{"formula": "Y3GeTe2", "sg": "C2/m", "case": "(010) surface, 19.0 Å film", "xc": "r2SCAN meta-GGA", "density of states within about 0.2 eV of the Fermi level [states/eV per atom]": 0.381}
{"formula": "MgPt2Zn2Ga2(11-20) surface", "sg": "R-3m, no. 166", "case": "6.5 Å thick", "xc": "DFT (PBEsol)", "density of states within about 0.2 eV of the Fermi level [states/eV per atom]": 0.418}
{"formula": "GdFeC2", "sg": "Amm2, no. 38", "xc": "HSE06 hybrid DFT", "density of states within about 0.2 eV of the Fermi level [states/eV per atom]": 0.207, "spin polarisation near the Fermi level [%]": -1.32, "largest spin moment on one atom [μB]": 6.990}
{"formula": "EuRu2As2", "case": "(101) film, roughly 8 Å in thickness, outermost As sites occupied by Sb", "xc": "DFT (PBEsol)", "density of states within about 0.2 eV of the Fermi level [states/eV per atom]": 1.505, "spin polarisation near the Fermi level [%]": 45.00, "largest spin moment on one atom [μB]": 6.757}
{"formula": "Ti2PtNiAl2", "sg": "P-6m2", "case": "(11-20) surface, 8.7 Å film", "xc": "SOGGA", "density of states within about 0.2 eV of the Fermi level [states/eV per atom]": 1.016}
{"formula": "AlTiSiN(10-10) surface", "sg": "P6_3mc, no. 186", "case": "7.4 Å thick", "xc": "DFT-LDA", "remark": "doubtful: the cells may differ in a second way, such as a distortion that only some of them made, so their differences needn't come from the stated change", "density of states within about 0.2 eV of the Fermi level [states/eV per atom]": 0.660}
{"formula": "Mg6AuGa", "case": "(100) film, ~7 Å slab cut parallel to {110} of the tetragonal parent structure, with Cd occupying the outermost Mg sites", "xc": "HLE17", "density of states within about 0.2 eV of the Fermi level [states/eV per atom]": 0.375}
{"formula": "TaW3Mo4", "sg": "Immm, no. 71", "xc": "MS-B86bl", "density of states within about 0.2 eV of the Fermi level [states/eV per atom]": 0.479}